Q: What does r²SCAN give for polar orthorhombic (Pca21) ZrO2 with Ga on 3.12% of the cation sites, Sc on 3.12% of the cation sites and compensating vacancies on 1.56% of the O sites (stress-free, one quasi-random Zr30GaScO63 cell, single domain, axis 1 the long one and 3 along the polarization as counted from fluorite) (remark: not checked against measurements)?
A: The piezoelectric tensor element e33 is -1.22 C/m², the piezoelectric tensor element e31 is -1.69 C/m², the piezoelectric tensor element e32 is -1.75 C/m², the piezoelectric tensor element e15 is -0.25 C/m² and the piezoelectric tensor element e24 is 0.77 C/m².

Task: estimate the r2SCAN+rVV10 result for zinc- and silicon-codoped wurtzite GaN, with 16.7% and 16.7% of cation sites occupied, respectively ((0001) film at -2% biaxial strain, one quasi-random Ga32Zn8Si8N48 cell, single domain) (remark: not checked against measurements).
Answer: piezoelectric tensor element e33 0.52 C/m², piezoelectric tensor element e31 -0.63 C/m², piezoelectric tensor element e15 -0.41 C/m² and clamped-film piezoelectric coefficient e31,f -0.76 C/m²

Task: estimate the r2SCAN+rVV10 result for lanthanum-doped wurtzite Al0.83Sc0.17N (2.08% of cation sites) (stress-free, one quasi-random Al39Sc8LaN48 cell, single domain) (remark: not checked against measurements).
Answer: piezoelectric tensor element e33 1.96 C/m², piezoelectric tensor element e31 -0.66 C/m², piezoelectric tensor element e15 -0.36 C/m² and clamped-film piezoelectric coefficient e31,f -1.53 C/m²

Q: What does r2SCAN+rVV10 give for lutetium-doped wurtzite GaN (8.33% of cation sites) ((0001) film at -1% biaxial strain, one quasi-random Ga44Lu4N48 cell, single domain) (remark: not checked against measurements)?
A: The piezoelectric tensor element e33 is 0.85 C/m², the piezoelectric tensor element e31 is -0.56 C/m², the piezoelectric tensor element e15 is -0.36 C/m² and the clamped-film piezoelectric coefficient e31,f is -0.82 C/m².

Q: What does HSE06 give for wurtzite GaN with Mg on 25% of the cation sites and Ge on 25% of the cation sites (stress-free, one quasi-random Ga24Mg12Ge12N48 cell, single domain) (remark: not checked against measurements)?
A: The piezoelectric tensor element e33 is 0.93 C/m², the piezoelectric tensor element e31 is -0.42 C/m², the piezoelectric tensor element e15 is -0.28 C/m² and the clamped-film piezoelectric coefficient e31,f is -0.68 C/m².

Q: What does r2SCAN+rVV10 give for calcium- and tin-codoped wurtzite GaN, with 8.33% and 8.33% of cation sites occupied, respectively (stress-free, one quasi-random Ga40Ca4Sn4N48 cell, single domain) (remark: not checked against measurements)?
A: The piezoelectric tensor element e33 is 1.01 C/m², the piezoelectric tensor element e31 is -0.47 C/m², the piezoelectric tensor element e15 is -0.36 C/m² and the clamped-film piezoelectric coefficient e31,f is -0.80 C/m².

Q: What does LDA give for polar orthorhombic (Pca21) Hf0.5Zr0.5O2 with Y on 6.25% of the cation sites and compensating vacancies on 1.56% of the O sites ((001) film at 0% biaxial strain, one quasi-random Hf15Zr15Y2O63 cell, single domain, axis 1 the long one and 3 along the polarization as counted from fluorite) (remark: not checked against measurements)?
A: The piezoelectric tensor element e33 is -1.51 C/m², the piezoelectric tensor element e31 is -0.89 C/m², the piezoelectric tensor element e32 is -1.45 C/m², the piezoelectric tensor element e15 is -0.10 C/m² and the piezoelectric tensor element e24 is 0.72 C/m².

Q: What does r2SCAN+rVV10 give for Gd,Ti-codoped polar orthorhombic (Pca2_1) HfO2 with Gd on 12.5% and Ti on 6.25% of the cation sites and compensating vacancies on 3.12% of the O sites (stress-free, one quasi-random Hf26Gd4Ti2O62 cell, single domain, axis 1 the long one and 3 along the polarization as counted from fluorite) (remark: not checked against measurements; the polar phase is strongly distorted)?
A: The piezoelectric tensor element e33 is -0.69 C/m², the piezoelectric tensor element e31 is -0.64 C/m², the piezoelectric tensor element e32 is -0.59 C/m², the piezoelectric tensor element e15 is 0.05 C/m² and the piezoelectric tensor element e24 is 0.67 C/m².

Q: What does LDA give for the polar Pca2₁ phase of Hf0.5Zr0.5O2 with 9.38 cat.% Zn and compensating vacancies on 4.69% of O sites (stress-free, one quasi-random Zr15Hf14Zn3O61 cell, single domain, axis 1 the long one and 3 along the polarization as counted from fluorite) (remark: not checked against measurements; linear only in small strains)?
A: The piezoelectric tensor element e33 is -1.13 C/m², the piezoelectric tensor element e31 is 0.41 C/m², the piezoelectric tensor element e32 is -1.25 C/m², the piezoelectric tensor element e15 is 0.43 C/m² and the piezoelectric tensor element e24 is 0.89 C/m².

Q: What does PBEsol give for polar orthorhombic (Pca21) ZrO2 with La on 3.12% of the cation sites and Ta on 3.12% of the cation sites (stress-free, one quasi-random Zr30LaTaO64 cell, single domain, axis 1 the long one and 3 along the polarization as counted from fluorite) (remark: not checked against measurements)?
A: The piezoelectric tensor element e33 is -1.69 C/m², the piezoelectric tensor element e31 is -1.78 C/m², the piezoelectric tensor element e32 is -1.78 C/m², the piezoelectric tensor element e15 is -0.26 C/m² and the piezoelectric tensor element e24 is 0.82 C/m².

Q: What does PBEsol give for polar orthorhombic (Pca21) HfO2 with La on 6.25% of the cation sites and Nb on 6.25% of the cation sites (stress-free, one quasi-random Hf28La2Nb2O64 cell, single domain, axis 1 the long one and 3 along the polarization as counted from fluorite) (remark: not checked against measurements)?
A: The piezoelectric tensor element e33 is -1.53 C/m², the piezoelectric tensor element e31 is -1.85 C/m², the piezoelectric tensor element e32 is -1.46 C/m², the piezoelectric tensor element e15 is -0.26 C/m² and the piezoelectric tensor element e24 is 0.73 C/m².

Task: estimate the r²SCAN result for yttrium-doped wurtzite Al0.75Sc0.25N (16.7% of cation sites) ((0001) film at -3% biaxial strain, one quasi-random Al28Sc12Y8N48 cell, single domain) (remark: not checked against measurements).
Answer: piezoelectric tensor element e33 1.64 C/m², piezoelectric tensor element e31 -0.78 C/m², piezoelectric tensor element e15 -0.56 C/m² and clamped-film piezoelectric coefficient e31,f -1.64 C/m²